{"compound": "Mg3PdZn2 intermetallic", "space_group": "P4/mmm", "method": "HSE06 hybrid DFT", "density of states within about 0.2 eV of the Fermi energy [states/eV per atom]": 0.269}
{"compound": "W2IrRh intermetallic", "space_group": "Cmmm", "method": "DFT-LDA", "density of states within about 0.2 eV of the Fermi energy [states/eV per atom]": 0.496}
{"compound": "Ti2CS", "space_group": "R3m", "system": "on the lattice of Hf2CS", "method": "DFT-LDA", "remark": "doubtful: the average over energy may be far from the value at the Fermi level itself, and can even change the other way", "density of states within about 0.2 eV of the Fermi energy [states/eV per atom]": 0.240}
{"compound": "manganese zinc selenide (MnZnSe2)", "space_group": "R-3m", "method": "optPBE-vdW", "remark": "not the ground state", "density of states within about 0.2 eV of the Fermi energy [states/eV per atom]": 0.258, "Fermi-surface average of v_F [10⁵ m/s]": 3.517, "spin polarization near E_F [%]": 49.79, "largest on-site spin moment [Bohr magnetons]": 4.261}